formula  theory  remark  hole barrier from the lower sheet into the upper [eV]
Sb2Te3/MoTe2 bilayer  r²SCAN+rVV10 with HSE06 band edges  this method failed a lab check: barrier for holes  0.0681
PtTe2 on In2Se3-oct  r²SCAN+rVV10 with HSE06 band edges  unreliable, as it has next to no gap; this method failed a lab check: barrier for holes  -1.94
HfS2 on PtSe2  r²SCAN+rVV10 with HSE06 band edges  this method failed a lab check: barrier for holes  0.984
MoTeSe/MoTeS bilayer  r²SCAN+rVV10 with HSE06 band edges  this method failed a lab check: barrier for holes  -0.405
PtSSe/MoSTe bilayer  r²SCAN+rVV10 with HSE06 band edges  this method failed a lab check: barrier for holes  1.19
GeI2 on GeS  r²SCAN+rVV10 with HSE06 band edges  this method failed a lab check: barrier for holes  0.789
InOCl on PdS2  r²SCAN+rVV10 with HSE06 band edges  this method failed a lab check: barrier for holes  2.52
CF/PtTeS bilayer  r²SCAN+rVV10 with HSE06 band edges  this method failed a lab check: barrier for holes  2.39
GeI2 on In2Se3-oct  r²SCAN+rVV10 with HSE06 band edges  this method failed a lab check: barrier for holes  -0.571
WSSe/PtTeSe bilayer  r²SCAN+rVV10 with HSE06 band edges  this method failed a lab check: barrier for holes  -0.355
PtSe2/MoxW1−xS2 (x = 0.5) bilayer  r²SCAN+rVV10 with HSE06 band edges  this method failed a lab check: barrier for holes  -0.167
LaOI/SnS bilayer  r²SCAN+rVV10 with HSE06 band edges  this method failed a lab check: barrier for holes  1.96
SnSe2/PtSe2 bilayer  r²SCAN+rVV10 with HSE06 band edges  this method failed a lab check: barrier for holes  0.678
GeH/PtSe2 bilayer  r²SCAN+rVV10 with HSE06 band edges  this method failed a lab check: barrier for holes  -0.743
HfS2/PtTeS bilayer  r²SCAN+rVV10 with HSE06 band edges  this method failed a lab check: barrier for holes  0.391
GaS on WSi2N4  r²SCAN+rVV10 with HSE06 band edges  this method failed a lab check: barrier for holes  1.13
PtS2/MoxW1−xS2 (x = 0.5) bilayer  r²SCAN+rVV10 with HSE06 band edges  this method failed a lab check: barrier for holes  0.833
AlOCl on CdI2  r²SCAN+rVV10 with HSE06 band edges  this method failed a lab check: barrier for holes  2.26
MgPSe3/phosphorene bilayer  r²SCAN+rVV10 with HSE06 band edges  this method failed a lab check: barrier for holes  1.20
MoxW1−xSe2 (x = 0.25)/MoS2 bilayer  r²SCAN+rVV10 with HSE06 band edges  this method failed a lab check: barrier for holes  -0.875
HfNCl/Bi2Te3 bilayer  r²SCAN+rVV10 with HSE06 band edges  this method failed a lab check: barrier for holes  1.86
MoTe2/MoSi2N4 bilayer  r²SCAN+rVV10 with HSE06 band edges  this method failed a lab check: barrier for holes  -0.956
ZrSeS/MoSe2 bilayer  r²SCAN+rVV10 with HSE06 band edges  this method failed a lab check: barrier for holes  0.597
WSi2N4 on Mo0.75W0.25Te2  r²SCAN+rVV10 with HSE06 band edges  this method failed a lab check: barrier for holes  0.753
MoSi2N4/MoxW1−xS2 (x = 0.75) bilayer  r²SCAN+rVV10 with HSE06 band edges  this method failed a lab check: barrier for holes  -0.183
HfSSe/ZrSe2 bilayer  r²SCAN+rVV10 with HSE06 band edges  this method failed a lab check: barrier for holes  0.220
PtSeS on Mo0.75W0.25Se2  r²SCAN+rVV10 with HSE06 band edges  this method failed a lab check: barrier for holes  1.09
In2Se3-oct/BiI3 bilayer  r²SCAN+rVV10 with HSE06 band edges  this method failed a lab check: barrier for holes  0.0515
SnO/MoS2 bilayer  r²SCAN+rVV10 with HSE06 band edges  this method failed a lab check: barrier for holes  -0.00888
HfSeS on HfS2  r²SCAN+rVV10 with HSE06 band edges  this method failed a lab check: barrier for holes  -0.740
CdPSe3 on Bi2Te2Se  r²SCAN+rVV10 with HSE06 band edges  this method failed a lab check: barrier for holes  0.598
MoTeSe/MoSSe bilayer  r²SCAN+rVV10 with HSE06 band edges  this method failed a lab check: barrier for holes  0.164